DFT results

Calculations on a (131)-oriented surface of Ga1 Zr1 (Cmcm, orthorhombic) with r2SCAN yield a work function of 3.84 eV.
With r2SCAN, we obtain for a (310)-oriented surface of Fe1 Si1 Ta4 (P4/mcc, tetragonal) a work function of 4.22 eV.
With r2SCAN, we obtain for a (013)-oriented surface of Ir2 Ni1 (Immm, orthorhombic) (ISPIN = 1) a work function of 5.54 eV.
With r2SCAN, we obtain for a (11-20)-oriented surface of C1 Ge3 Y5 (P63/mcm, hexagonal) a work function of 3.92 eV.
Calculations on the (30-31) surface of CaRh3Zn2 (P6/mmm) with PBEsol yield a work function of 4.14 eV.
Calculations on a (20-1)-oriented surface of As1 Nb3 Si5 (C2, monoclinic) with r2SCAN+rVV10 yield a work function of 4.45 eV.
With r2SCAN, we obtain for a (110)-oriented surface of Al2 Cu1 Sc1 (Fm-3m, cubic) a work function of 3.35 eV.
With r2SCAN, we obtain for the (331) surface of Co2TiSi (Fm-3m) a work function of 3.88 eV.
With r2SCAN, we obtain for the (001) surface of LiNiSn (Pnma) (no spin) a work function of 2.79 eV.
With r2SCAN, we obtain for a (10-10)-oriented surface of Al3 La3 Ni2 Ru1 (P-62m, hexagonal) (ISPIN = 1) a work function of 2.61 eV.
With r2SCAN, we obtain for the (100) surface of ZrSiO (P4/nmm) a work function of 4.09 eV.
With LDA, we obtain for a (010)-oriented surface of Be2 Si1 Ta3 (Cmcm, orthorhombic) a work function of 3.95 eV.
With r2SCAN, we obtain for a (100)-oriented surface of C15 LaNi2 (Fd-3m, cubic) (ISPIN = 1) a work function of 2.83 eV.
Calculations on a (10-15)-oriented surface of In2 K2 La5 Te6 (P-3m1, trigonal) with r2SCAN+rVV10 yield a work function of 3.21 eV.
Calculations on the (001) surface of SrRhGe3 (Cmmm) with r2SCAN yield a work function of 2.41 eV.
With r2SCAN, we obtain for the (10-10) surface of Pt6AlSi2 (P-62m) a work function of 5.17 eV.
With r2SCAN, we obtain for a (10-10)-oriented surface of N3 Ti2 V1 (P63/mmc, hexagonal) a work function of 3.10 eV.
Calculations on the (010) surface of ScNiCu2 (Pmmn) (no spin) with r2SCAN yield a work function of 4.06 eV.
With r2SCAN, we obtain for a (001)-oriented surface of As2 Mg1 Zr1 (I41/amd, tetragonal) a work function of 4.62 eV.
Calculations on a (111)-oriented surface of C16 Zr2Ni (I4/mcm, tetragonal) (ISPIN = 1) with r2SCAN yield a work function of 3.66 eV.
Calculations on a (010)-oriented surface of Bi4 Ni1 Rh1 (P21/c, monoclinic) (ISPIN = 1) with r2SCAN+rVV10 yield a work function of 3.93 eV.
Calculations on a (110)-oriented surface of Ag12 Sc1 (Im-3, cubic) with r2SCAN yield a work function of 4.08 eV.
With r2SCAN, we obtain for a (132)-oriented surface of Ga2 In1 Ti6 (C2/m, monoclinic) a work function of 4.16 eV.
Calculations on a (121)-oriented surface of Co2 Nb3 Ni1 Si3 (Pnma, orthorhombic) with r2SCAN yield a work function of 4.49 eV.
Calculations on the (001) surface of Mn11Ge8 (Pnma) with r2SCAN yield a work function of 4.23 eV.
Calculations on a (13-5)-oriented surface of C6 Nb7 (C2/m, monoclinic) with r2SCAN yield a work function of 3.65 eV.
Calculations on the (111) surface of Nb4PtZn2 (Cmmm) with r2SCAN yield a work function of 3.98 eV.
Calculations on a (110)-oriented surface of Er2 Rh1 Si3 (Fmmm, orthorhombic) with r2SCAN+rVV10 yield a work function of 4.10 eV.
Calculations on the (010) surface of YPd5Ag2Hg2 (Cmmm) with r2SCAN yield a work function of 4.21 eV.
With r2SCAN, we obtain for a (102)-oriented surface of La1 N1 Pt1 (P42/mmc, tetragonal) a work function of 2.89 eV.
With r2SCAN, we obtain for a (310)-oriented surface of body-centered cubic vanadium a work function of 3.85 eV. In the lab, V (bcc, Im-3m) shows a work function of 4.3 eV (photoelectric emission).
With r2SCAN, we obtain for a (11-20)-oriented surface of Ag4 Sn3 Te8 Y1 (R-3m, rhombohedral) a work function of 4.94 eV.